First-principles data

Task: estimate the r²SCAN+rVV10 result for orthorhombic calcium magnesium selenide Ca3MgSe4 [#65].
Answer: net spin moment 0.00 Bohr magnetons per atom

Q: What does HSE give for orthorhombic magnesium silicon nitride?
A: The net spin moment is 0.00 Bohr magnetons per atom.